We ran r²SCAN on a Mg–Cl defect pair (Mg<sub>Si</sub>–Cl<sub>C</sub>) in 4H-silicon carbide (in its lowest form at each charge) (remark: its two charges lie on unlike sites or axes; not checked against measurements) and found that its transition level above valence band (+1/0) is 1.89 eV, its pressure coefficient of the transition level's height above the valence band (+1/0) is 8 meV/GPa and its pressure coefficient of the transition level's depth below the conduction band (+1/0) is -6 meV/GPa.